formula; space group; system; theory; remark; result
MgZnS2; P3m1; -; SCAN+rVV10; -; formation enthalpy -1.32 eV/atom
ScInN2; P3m1; -2.4% uniaxial strain along [0001]; DFT-PBEsol; -; theoretical lowest direct bandgap 0.769 eV
TiFeSb; P63mc; -; optB88-vdW; -; "DOS within ~0.2 eV of E_F 0.746 states/eV per atom; spin polarization P close to the Fermi level -73.57 %; highest spin magnetic moment among all atomic sites 1.105 μB"
TiZrCN; P4mm; -; DFT-r2SCAN; -; formation enthalpy -1.49 eV/atom
CrBiTe2; R-3m; -; HISS; -; theoretical energy band gap 0.00 eV
V2Fe2Co3; R3m; -; DFT-PBEsol; -; "ρ_calc 8.230 g cm⁻³; average nearest-neighbor distance 2.462 Å; length of lattice vector a 2.498 Å; unit-cell edge length c 43.72 Å; mean bond length between the V site and its 12 nearest neighbours 2.580 Å"
Ir4AuSn5; P4/mmm; -; DFT-r2SCAN; doubtful; DOS within ~0.2 eV of E_F 0.565 states/eV per atom
NaIrS2; P-3m1; -; MACE-MPA-0+D3(BJ) (machine-learned potential); without LO-TO splitting; highest phonon wavenumber at q = 0 (without LO–TO splitting) 311 1/cm